First-principles data

According to HSE06, Au2ThNa2Te4 (C2/m, #12) has a computed Eg (direct) of 1.249 eV.

According to HSE06, InCaI3 (Cmcm, #63) has a computed Eg (direct) of 3.798 eV.